First-principles data

HSE06 run on cassiterite (tin dioxide), defect pair of nitrogen on the oxygen site and nitrogen on the oxygen site, charge +2, spin 1, about C1 symmetry, nucleus: Sn with 5 O at 2.01 to 2.08 Å and 1 N at 2.24 Å, 2.93 Å from the atom with the most spin (remark: the isotropic part lacks core polarization) finished: smallest-magnitude ¹¹⁹Sn A-tensor principal component = -413 MHz, principal ¹¹⁹Sn hyperfine coupling constant of intermediate magnitude = -414 MHz, largest-magnitude ¹¹⁹Sn A-tensor principal component = -492 MHz